Simulation summary

Formula  Symmetry  Theory  E_f [eV/atom]
tetragonal Au3InSb2  No. 139  r²SCAN  -0.11
tetragonal La3Zn2Si  No. 123  SevenNet-l3i5 (machine-learned potential)  -0.43